Computed values

compound, space group, system, method, remark, result
formation of surface-bound EtCp and one O adatom from the adsorbed ring species cyclo[C(CH2CH3)(O)CHCHCHCH] on Ir(100), -, -, r2SCAN+rVV10//rev-vdW-DF2, the same calculation in rev-vdW-DF2 missed its lab check, forward activation barrier from the adsorbed reactant 0.73 eV
bixbyite Y2O3, -, "Si-Ge pair (SiY–GeY), charge +2, C1 symmetry, local vibrational mode: the 2nd highest of 4 found about its light atoms", RPBE at r2SCAN's lattice, "its lab check passed, but had no case like this", harmonic wavenumber 752 cm-1
Si2CN4, Aea2, Sb on C's site, HSE, this method missed its lab check on levels, "zero-phonon energy for electron capture at a centre of charge 0 3.82 eV; relaxation energy E_rel (electron capture, initial charge 0) 0.70 eV; ⟨ħω⟩ (e⁻ capture, initial q = 0) 93 meV; lower-bound estimate of the Huang–Rhys parameter S for electron trapping in charge state 0 7.5; classical activation energy for non-radiative electron capture by a centre of charge 0 3.51 eV; luminescence band maximum for radiative capture of an electron by the defect with charge 0 3.12 eV"
(0001)-oriented α-Al2O3 with a hydroxylated surface (15.3 bridging OH sites/nm²), -, "band of the C-C stretch of CH2 bonded to C and Ru (mixed with the umbrella of CH3 bonded to C; scissor of CH2 bonded to C and Ru; the higher in wavenumber of 2 such; one mode per cell) at the reacting site after the step Ru(dmbd)(CO)3 → Ru(dmbd)(CO)2* + CO (dmbd = 2,3-dimethylbutadiene), 1.4 nm² cell", r2SCAN+rVV10, such values missed their lab check in r2SCAN+rVV10; the product may have lower forms, harmonic wavenumber 1344 cm-1; harmonic frequency ω of the deuterated analog (D for H) 1039 cm-1
bilayer of GaSe-type Ga2SeTe (Te-Ga-Ga-Se from the bottom) on SnSe2 in AbC AbbA stacking, -, "sites lettered from the bottom, anions in capitals, strained to a common lattice", HSE06 on r2SCAN+rVV10 geometries, not checked against measurements, theoretical band gap 0.37 eV
reaction Co(Me-amd)2* → Co(CH3NC(CH3)NCH2)(Me-amd)* + H* on Co/Si-terminated CoSi(100) precovered with 10.2 H per nm², -, "1.56 nm² cell, Me-amd: N,N'-dimethylacetamidinate", rev-vdW-DF2, "this method missed its lab check on clean surfaces' barriers; the barrier may be far too high, as the path may not begin at the reactant's lowest pose; any barrier to entering the layer is left out", transition-state energy referenced to the vapor-phase reactant -1.37 eV
"initially bare cubic TaN(100), after adsorbing 5.2 O per nm²", -, "reaction 1/2 O2(g) → O(surface), 0.77 nm² cell", rev-vdW-DF2//r2SCAN+rVV10, "not checked against measurements; a rebuilt layer, which a real surface needn't reach; the starting surface has a lower form", ΔEr averaged over coverage from 0 to this value -3.97 eV; ΔEr averaged over the coverage interval starting at 2.6 nm⁻² and ending at this coverage -4.13 eV
near-interface Si dangling-bond defect backed by one Si and two O in SiO2 on Si(110), -, "1.4 Å into the amorphous SiO2 from interface 1, total charge 0, reaction: Si-H + NH3 → Si-NH2 + H2", r2SCAN+rVV10, one path at one site in one model; an end point may not be fully relaxed; the path dips below its start; not checked against measurements, "EIS − [E(neutral passivated site) + E(NH3, gas)] 0.58 eV"
Zn replacing Si near the interface of an amorphous SiO2 layer on amorphous InGaZnO4, -, "1.1 Å into the amorphous SiO2 from interface 1, at a site bonded to 4 O", HSE, one site in one model, "M_tot (spin) for charge state +2 0.00 μ_B; d(Zn–O), shortest bond of the Zn atom, q = +2 1.800 Å; intrinsic atomic orbital charge, Zn atom, q = +2 1.49 e"
"reaction of surface-bound NH3 with one fluorine adatom to yield NH2 and HF, both adsorbed, on the Si-terminated (210) face of HfSi (b axis shortest, a axis longest)", -, -, r2SCAN+rVV10//rev-vdW-DF2, not checked against measurements, ΔrE for separately adsorbed species 1.67 eV
Al substituting for Si at the coincidence interface of tetragonal WSi2(110) with Ta-terminated WC-type TaN(0001), -, "one solute atom per 0.71 nm², matched at 4:9 surface cells, rotated by 0.2°, TaN strained by 3.1% and 2.3%", RPBE, "not checked against measurements; an idealized interface, with no sites tried inside the TaN", "segregation energy at the most stable site, relative to a substitutional site in bulk WSi2 (negative = favorable segregation) -0.16 eV"
reaction Ti(CH3CH(CH3)O)4* → Ti(CH3CH(CH3)O)3(CH3C(CH3)O)* + H* on Si-terminated C54-TiSi2(111) precovered with 2.8 CH3CH(CH3)O per nm², -, 1.82 nm² cell, harmonic transition-state theory on rev-vdW-DF2, "this method missed its lab check on clean surfaces' barriers; the surface itself rearranges; the search may have missed a lower arrangement of the layer; may be too fast, as any rise to the separated fragments isn't counted", "lg(k_fwd/s⁻¹) at 200 °C -4.4; lg(k_fwd/s⁻¹) at 300 °C -1.5; lg(k_fwd/s⁻¹) at 400 °C 0.5; log₁₀ of the reaction probability per gas-surface collision at 300 °C, without blocking by the layer -12.9"
OH-terminated β-Ga2O3(010) with 5.8 terminal OH/nm² plus 5.8 bridging OH/nm², -, "reaction O-H* + Ta(NMe2)5 → O-Ta(NMe2)4* + HNMe2 (first ligand exchange), 1.37 nm² cell", RPBE//r2SCAN+rVV10, "r2SCAN+rVV10 missed its lab check on barriers; other bonds change too; the path ends above the lowest product, and the step's own rise may be far lower", "energetic span δE, max(Ej − Ei) with state j after state i, desorption included 1.86 eV"
SiH2CH3 adsorbed on the Ni/Si-terminated (111) surface of NiSi at an acetylacetonate precoverage of 1.9 nm⁻², -, "1.54 nm² cell, acac: acetylacetonate", optB88-vdW//rev-vdW-DF2, the same calculation in rev-vdW-DF2 missed its lab check on clean surfaces, "formation energy relative to CH4(g), SiH4(g) and H2(g) -0.55 eV"
β-ZrF4(100) with one extra ZrF4 unit, -, "reaction Zr(NMe2)3* + F* + HNMe2(g) → Zr(NMe2)4* + HF(g) at the added Zr atom (originally bonded to 6 F), 1.54 nm² cell", RPBE//r2SCAN+rVV10, not checked against measurements; a state may be metastable, reaction energy of the ligand's uptake 2.06 eV
Zn/Hf co-substituted wurtzite AlN with cation-site fractions of 8.33% Zn and 8.33% Hf, -, "(0001) film at -1% biaxial strain, one quasi-random Al40Zn4Hf4N48 cell, uniform polarization reversal through the layered hexagonal structure", DFT-LDA, not checked against measurements, "barrier height for polarization switching 404.9 meV per formula unit; energy of the polarization-reversed state with respect to the starting state, for a fixed dopant arrangement 2.7 meV per formula unit; switched charge density along c divided by two (Ps) 132.2 μC cm⁻²"
gas-phase reaction Rh(OH)2F4 + H2O → Rh(OH)3F3 + HF, -, -, transition-state theory with Eckart tunneling on ωB97M-V//ωB97X-D3(BJ), this method missed its lab check on rates, log10 k_HPL at 100 °C (k in cm³/molecule/s) -19.2; log10 k_HPL at 200 °C (k in cm³/molecule/s) -17.9; log10 k_HPL at 300 °C (k in cm³/molecule/s) -17.0; log10 k_HPL at 400 °C (k in cm³/molecule/s) -16.4
zinc-blende InP, -, "C interstitial defect (C_i), charge +2", r²SCAN, -, on-site force constant of C along the softest direction 1.6 eV/Å²; middle eigenvalue of the on-site force-constant matrix of C 1.6 eV/Å²; on-site IFC of C (stiffest axis) 54.4 eV/Å²
solid V2(C8H6)(C5H5)2 (C8H6 has SMILES C1=CC2=CC=CC2=C1), -, "molecular crystal, space group P21/c, 4 formula units per primitive cell", rev-vdW-DF2, "the crystal's bond lengths may be wrong, to judge by measurements", ρ 1.672 g/cm^3; lattice parameter (unique axis) 7.694 Å
elementary step Rh(CH2CHCH2)3* → Rh(CH2CHCH2)2* + CH2CHCH2* on Rh(111) at an I precoverage of 3.8 nm⁻², -, 1.57 nm² cell, RPBE//rev-vdW-DF2, this method puts whole depositions too far uphill, ΔrE for separately adsorbed species -0.75 eV
wurtzite GaN, #186, "Re-on-Ga substitution (ReGa), charge +3, spin 1/2, about Cs symmetry", PBEsol on HSE06 geometries, -, spin population summed over all Ga atoms 0.12 electrons; spin population summed over all N atoms 0.30 electrons; spin population summed over all Re atoms 0.57 electrons
SiO2/Si3N4 interface, -, "Si dangling bond (backed by two N and one O) with added Br (charge 0; 0.2 Å into the amorphous SiO2 from the interface; nearest its centre are Br at 1.1 Å, Si at 1.1 Å and N at 2.2 Å) in a stack", PBEsol on HSE06 geometries, atoms' shifts narrowly missed their lab check; one small model of the interface, defect-induced initial-state N 1s core-level shift for one atom 3.8 Å from the defect center 0.09 eV; defect-induced initial-state Si 2p core-level shift for one atom 3.9 Å from the defect center 0.04 eV; defect-induced initial-state Si 2p core-level shift for one atom 4.2 Å from the defect center 0.02 eV; defect-induced initial-state O 1s core-level shift for one atom 4.2 Å from the defect center 0.00 eV; defect-induced initial-state O 1s core-level shift for one atom 4.4 Å from the defect center -0.01 eV
amorphous In-Ga-Zn oxide (In:Ga:Zn = 1:2:1), -, "Ga atom (bonded to 5 O at 1.83 to 2.01 Å), defect-free, quenched sample 8", r²SCAN, such values missed their lab check; a learned potential made the glass, ⁷¹Ga quadrupolar coupling constant C_Q -8.5 MHz; electric-field-gradient (EFG) asymmetry η 0.10
zinc-blende AlP, #216, Mn interstitial defect (Mn_i), HSE, a lower state may be missing; this method missed its lab check on levels, FWHM at 300 K of the luminescence from hole capture by a centre of charge +1 0.29 eV
short-circuited Mo(110)/Pca2_1-HfO2(001)/Mo(110) heterostructure, -, "8 cation planes thick, bcc Mo strained to fit the film, abrupt single-domain model, polarization counted from cubic fluorite, with 1/2 O added for each outermost cation at its top interface, polarized toward the top interface", RPBE on r2SCAN+rVV10 geometries, the same calculation in HSE06 missed its lab check, electron Schottky barrier height with polarization pointing away from the interface 1.69 eV; electron barrier height for polarization directed toward the interface 1.55 eV; hole barrier height for polarization directed away from the interface 2.85 eV; hole Schottky barrier height with polarization pointing toward the interface 3.00 eV
3C-SiC, F-43m, "Cu on Si's site, 3C polytype, charge +1, spin 1, about C3v symmetry, nucleus: Si with 4 C at 1.87 to 1.89 Å, 3.11 Å from the atom with the most spin, mean of 6 alike", r2SCAN on HSE06 geometries, -, site spin magnetisation (Voronoi-cell integration) 0.010 electrons
polar orthorhombic (Pca21) Hf0.5Zr0.5O2 with Y on 6.25% of the cation sites and Ta on 6.25% of the cation sites, -, "(001) film at -2% biaxial strain, one quasi-random Hf14Zr14Y2Ta2O64 cell, uniform polarization reversal with the polar and spacer layers swapping roles", r²SCAN, the same calculation in r2SCAN+rVV10 missed its lab check; real films switch at far lower fields, "Ec,int from the path's maximum slope, forward direction 13.6 MV/cm; Ec (intrinsic, max. path slope, backward) 13.4 MV/cm"
substitutional F replacing O at the monoclinic HfO2 (101) twin boundary, -, "charge +1, one solute atom per 0.82 nm²", GGA-PBEsol, not checked against measurements; no finite-size charge correction, "segregation energy at the most stable site, relative to a substitutional site in bulk HfO2 (negative = favorable segregation) -0.15 eV"
hydrogen-terminated germanium (111) with one Ge-H bond per top-layer atom, -, "etch step (*Ge)SiHCl2 → *GeH + SiCl2(g) (SiCl2 leaving), 1.25 nm² cell", RPBE//r2SCAN+rVV10, r2SCAN+rVV10 missed its lab check on barriers, "activation barrier 1.91 eV; maximum energy increase from any state to any later state along the reaction path, counting desorption 1.91 eV"
polar orthorhombic Hf0.5Zr0.5O2(001) thin film (space group Pca2_1) with silicon-terminated CoSi2(001) top and bottom electrodes shorted together, -, "8 cation planes thick, ordered alloy, fluorite-type CoSi2 strained to fit the film, abrupt single-domain model, polarization counted from cubic fluorite, with 1/2 O removed for each outermost cation at its top interface", RPBE on r2SCAN+rVV10 geometries, not checked against measurements; the electrode is strained by up to 5.1%, "average electron barrier of the two contacts, poled up minus poled down -0.26 eV; energy difference between polarization states (up minus down) 0.09 J/m^2"
CuAu-type In0.5Ga0.5As, -, "H-Sn pair (H_i–Sn_In), In and Ga in alternate (001) planes (the real alloy is mostly random), charge 0, Cs symmetry", RPBE at r2SCAN's lattice, -, "H–Sn bond length at the defect (64-site supercell, single k-point) 1.833 Å"
interstitial H near the HfO2/Ga-terminated GaAs(001) interface, -, "2.5 Å into the GaAs from interface 2, the lower cation-terminated (001) face of GaAs against HfO2, bonded to 1 As at charge +1, bonded to 1 Ga at charge -1, Fermi level at the VBM of GaAs, against H2 molecules", r²SCAN, one site in one model; its depth differs with its charge; not checked against measurements, ΔHf (q = -1) 2.08 eV